First-principles data

Calculations on TlCo2Th2 (space group #65) with r²SCAN+rVV10 yield a volume of 21.3 Å3/atom.
Calculations on alpha-quartz GeO2 (space group P3121) with r²SCAN+rVV10 yield a bulk elastic modulus of 44 GPa. In the lab, it shows a bulk modulus of 34.3 GPa (quartz structure, isothermal, no pressure derivative given, static compression).
Calculations on manganese mononitride (MnN) (space group #216) with r2SCAN yield a volume of 11.0 Å3/atom.
Calculations on the (110) facet of Ni5Ce2B4 (space group #12) (spin-paired calculation) with RPBE yield a specific surface energy of 1.46 J/m².